Calculated properties

Within GGA-PBEsol, Hf₄CoBi₂ [I4/mcm, #140] is found to have a bulk modulus of 93 GPa.
Ba₃Sr₃ZrO₈ [C2/m, #12] was studied in HSE, where its energy of formation equals -2.9 eV/atom.
Within mBEEF, the (10-10) surface of Nb₂CuAl₃ [P6₃/mmc, #194] (t_film = 4.4 Å) (remark: doubtful: it includes the strain energy of another functional's geometry) is found to have a surface energy of 2.1 J/m2.
A thin film exposing the (001) face of BaAuGa₂ (~14 Å thick, indexed on the ordered crystal's axes, outermost Ga replaced by Al) was studied in GGA-PBEsol, where its work function equals 3.6 eV.
Within B3LYP, Cl substituting for Se (next to 3 Ti) in TiSn2S2Se4 [P-3m1] (1 in 16) (remark: doubtful) is found to have a net spin moment of the cell of 0.500 μB and a largest spin moment on one atom of 0.170 μB.
Within MS0, the point defect v_Al⁰ (next to 3 Al and 7 Mg) in BaMg₇Al₅ [Cm, #8] (26-atom supercell, referenced to the pure elements) (remark: doubtful: it includes the strain energy of another functional's geometry) is found to have a defect formation energy of 0.6 eV.
The (101) surface of Ti₃FeRh₂ [P4/mmm, #123] (t_film = 11.2 Å) was studied in HISS, where its density of states within about 0.2 eV of the Fermi level equals 0.308 states/eV per atom.
The (010) surface of ScVO₄ [P2/c, #13] (t_film = 15.6 Å) was studied in HISS, where its ionization energy equals 9.4 eV.
Within HSE, Mg₂MnAu₉ [P4/mmm, #123] (remark: doubtful) is found to have a density of states within about 0.4 eV of the Fermi level of 0.235 states/eV per atom.
Within GGA-PBEsol, the (010) surface of Co₄PdNi₃ [C2/m, #12] (t_film = 5.0 Å) is found to have a computed band gap of 0.0 eV.
Within r2SCAN+rVV10, the (100) surface of Ti5In2Bi [I4/mmm] (6.3 Å film) is found to have a surface energy of 1.6 J/m2.
Within r2SCAN+SOC, the point defect Heᵢ⁰ in La₃RhIn₃Sn₂ [P31m, #157] (27-atom supercell, referenced to the pure elements) (remark: doubtful: it includes the strain energy of another functional's geometry) is found to have a defect formation energy of 1.5 eV.